Computed values

HSE06 ΔSCF on r2SCAN geometries predicts that In on Si's site in diamond cubic Si (Fd-3m) (charge -1, atom: Si with 3 Si at 2.33 Å and 1 In at 2.52 Å, 2.5 Å from the defect) (remark: such values missed their lab check; one k-point can split like atoms by about 0.3 eV; the frozen core may make Si's shifts 10 to 20% too large) has an EB(Si 2p) − EB(Si 2p, perfect crystal) of -0.85 eV.